Crystal	Symmetry	Functional	Result
RaPd₂Ga₂	#15	r2SCAN meta-GGA	E_surf for the lowest-energy termination of the most easily formed face 0.31 J m⁻²; work function Φ for the most stable facet and termination 2.08 eV
BaAuSi	#194	r2SCAN meta-GGA	E_surf for the lowest-energy termination of the most easily formed face 0.56 J m⁻²